Crystal, Space group, Theory, Remark, Transverse speed of sound in a polycrystal [km/s], Elastic Debye temperature [K]
MgSrBaSb2, Cmc21, GGA-PBEsol, -, 2.023, 205.2
MnW2Co3Pt3Ni3, P-1, MACE-MPA-0 (machine-learned potential), -, 2.850, 401.4
Ag2La2Mg2SiGe3, C2, SevenNet-0 (machine-learned potential), -, 1.922, 231.8
Cu2TaTi, P2/m, GGA-PBEsol, -, 1.859, 257.4
Al4InP5, Cm, SevenNet-l3i5 (machine-learned potential), -, 3.676, 436.4
WScN3, P21/m, r²SCAN, -, 2.909, 403.6
MgPt3, Cmmm, HSE, -, 2.176, 293.6
Mg6SeSTe4, C2/m, GGA-PBEsol, -, 2.799, 323.1
La2H2Te2SeS, Pm, r²SCAN, -, 1.794, 197.6
CaSrO4, P2/c, SevenNet-0 (machine-learned potential), -, 3.084, 424.4
In2Zn2Lu3Y, I4mm, SevenNet-l3i5 (machine-learned potential), doubtful: it relaxed to a cell whose proportions differ from the given one's by over 8%, 1.349, 157.7
SiGe, Pmma, PET-OMAD-S (machine-learned potential), -, 3.384, 404.1